r²SCAN predicts that Ga2CuPd (space group P4/mmm) has a worst-axis ρ0λ of 10.5 ×10⁻¹⁶ Ω m².
r²SCAN predicts that Ga4PtY (space group P-1) has a worst-axis ρ0λ of 43.8 ×10⁻¹⁶ Ω m².
r²SCAN gives AuPd5Y6 (space group Immm) a worst-axis ρ0λ of 11.3 ×10⁻¹⁶ Ω m².
r²SCAN gives Au2RhZr (space group I-4m2) a worst-axis ρ0λ of 19.0 ×10⁻¹⁶ Ω m².
r²SCAN gives AgIrB (space group Fdd2) a worst-axis ρ0λ of 48.5 ×10⁻¹⁶ Ω m².
r²SCAN gives Ni9Fe2Mn (space group P4/mmm) a worst-axis ρ0λ of 10.4 ×10⁻¹⁶ Ω m² and a degree of spin polarization of the current of 71 %.
r²SCAN predicts that GaNbRu2 (space group P4/mmm) has a worst-axis ρ0λ of 42.9 ×10⁻¹⁶ Ω m².
r2SCAN+rVV10 gives ordered Y2BiAs0.5P0.5 (space group P2/m) a worst-axis ρ0λ of 67.2 ×10⁻¹⁶ Ω m².
r²SCAN predicts that Ti8C3O3N (space group R-3m) has a worst-axis ρ0λ of 22.8 ×10⁻¹⁶ Ω m².
r²SCAN predicts that Pd2K3H4 (space group Cmcm) has a worst-axis ρ0λ of 59.8 ×10⁻¹⁶ Ω m².
r²SCAN predicts that Ti4PSe5 (space group C2/m) has a worst-axis ρ0λ of 82.2 ×10⁻¹⁶ Ω m².
r²SCAN gives In4Sc4La5 (space group I4/m) a worst-axis ρ0λ of 74.4 ×10⁻¹⁶ Ω m² and a degree of spin polarization of the current of 65 %.
r²SCAN predicts that InY4Si (space group P21/m) has a worst-axis ρ0λ of 70.3 ×10⁻¹⁶ Ω m² and a degree of spin polarization of the current of 2 %.
r²SCAN predicts that ZrMg7 (space group I4/mmm) has a worst-axis ρ0λ of 27.3 ×10⁻¹⁶ Ω m².
r²SCAN gives CrB-type LaGa (space group Cmcm) a worst-axis ρ0λ of 40.6 ×10⁻¹⁶ Ω m² and a degree of spin polarization of the current of 16 %.
r²SCAN gives Ga3Co2Ca (space group Cmcm) a worst-axis ρ0λ of 46.3 ×10⁻¹⁶ Ω m².